Calculated properties

MnP-type PdGe (Pnma), +1% uniaxial strain along [100] by PW91 → density of states within about 0.2 eV of the Fermi level 0.278 states/eV per atom
monoclinic tantalum niobium vanadium nitride (Ta2Nb2VN5) (C2/m) by optB88-vdW → density of states within about 0.2 eV of the Fermi level 0.470 states/eV per atom
hexagonal yttrium bismuth phosphide (Y2BiP3) (P-6m2) by RPBE (remark: doubtful) → density of states within about 0.2 eV of the Fermi level 0.138 states/eV per atom
hcp Pb (P6_3/mmc) by DFT-LDA → density of states within about 0.2 eV of the Fermi level 0.542 states/eV per atom
orthorhombic Cu-Ag-Ga-Sn compound Cu4Ag2GaSn (Amm2), -2% (010) biaxial strain by r²SCAN+rVV10 → density of states within about 0.2 eV of the Fermi level 0.258 states/eV per atom
rhombohedral magnesium ruthenium oxide (MgRuO3) (R-3) by GGA-PBEsol (remark: doubtful: the run may have ended in a false, metastable or unconverged electronic or spin state) → density of states within about 0.2 eV of the Fermi level 0.871 states/eV per atom, largest spin moment on one atom 0.027 μB
tetragonal magnesium mercury selenide (MgHgSe2) (P4/mmm), P = 1.5 GPa by GGA-PBE → density of states within about 0.2 eV of the Fermi level 0.265 states/eV per atom, mean Fermi velocity 6.064 10⁵ m/s
Sn2SSe2Te (P3m1) by PBE+D3(BJ) → density of states within about 0.2 eV of the Fermi level 0.447 states/eV per atom
MoIr (R-3m), +1.5% biaxial strain in the (0001) plane by r2SCAN meta-GGA → density of states within about 0.2 eV of the Fermi level 0.760 states/eV per atom, mean Fermi velocity 6.523 10⁵ m/s, energy relative to the unstrained cell 13.64 meV/atom, mean in-plane stress, positive in tension 9.681 GPa
ZrTiGe2 (R-3m), +0.8% uniaxial strain along [0001] by GGA-PBE → density of states within about 0.2 eV of the Fermi level 0.280 states/eV per atom, energy relative to the unstrained cell 0.142 meV/atom, uniaxial stress, positive in tension 0.321 GPa
Mo4TiN5 (R-3m) by GGA-PBE → density of states within about 0.2 eV of the Fermi level 0.606 states/eV per atom
monoclinic molybdenum chromium nitride (Mo3CrN4) (P2/m) by revPBE (remark: doubtful) → density of states within about 0.2 eV of the Fermi level 0.526 states/eV per atom
orthorhombic In3NSb2 (Immm) by PBE+D2 → density of states within about 0.2 eV of the Fermi level 0.336 states/eV per atom
monoclinic ZrHfCN (P2/m), -0.5% uniaxial strain parallel to [001] by GGA-PBEsol → density of states within about 0.2 eV of the Fermi level 0.252 states/eV per atom, energy relative to the unstrained cell 0.510 meV/atom, uniaxial stress, positive in tension -2.251 GPa
TeMoO6, freestanding sheet, using the WMoO6 cell parameters by GGA-PBE (remark: doubtful) → density of states within about 0.2 eV of the Fermi level 0.151 states/eV per atom
cubic double perovskite ReCrSr2O6 by PW91 (remark: doubtful) → density of states within about 0.2 eV of the Fermi level 0.255 states/eV per atom, spin polarisation near the Fermi level -99.99 %, largest spin moment on one atom 2.325 μB
orthorhombic Nb3TaCN3 (Pmm2), +0.5% uniaxial strain parallel to [001] by GGA-PBEsol → density of states within about 0.2 eV of the Fermi level 0.374 states/eV per atom, energy relative to the unstrained cell 0.375 meV/atom, uniaxial stress, positive in tension 2.306 GPa
hexagonal Pd6GeSi2 (P-62m), +1.5% strain along the [11-20] axis, no transverse cell relaxation by GGA-PBEsol → density of states within about 0.2 eV of the Fermi level 0.227 states/eV per atom, energy relative to the unstrained cell 2.391 meV/atom, uniaxial stress, positive in tension 3.560 GPa
cubic platinum nickel silicide (PtNiSi) (F-43m), +1.5% (110) biaxial strain by vdW-DF2 → density of states within about 0.2 eV of the Fermi level 0.497 states/eV per atom, mean Fermi velocity 5.830 10⁵ m/s
hexagonal Mg-Ti-Hg compound MgTiHg6 (P-6m2) by GGA-PBEsol → density of states within about 0.2 eV of the Fermi level 0.657 states/eV per atom
hexagonal Pt4GeSi (P-6m2), using the Ru4GeSi cell parameters by GGA-PBE → density of states within about 0.2 eV of the Fermi level 0.518 states/eV per atom
cubic barium strontium chromium oxide (BaSrCr2O6) (Fm-3m), +2% (001) biaxial strain by GGA-PBEsol → density of states within about 0.2 eV of the Fermi level 0.725 states/eV per atom, largest spin moment on one atom 1.615 μB, energy relative to the unstrained cell 8.133 meV/atom, mean in-plane stress, positive in tension 5.744 GPa
orthorhombic tantalum tungsten germanide (Ta2WGe6) (C222) by GGA-PBE → density of states within about 0.2 eV of the Fermi level 0.305 states/eV per atom
PbSi4C3Ge2 (R3m) by rev-vdW-DF2 → density of states within about 0.2 eV of the Fermi level 0.224 states/eV per atom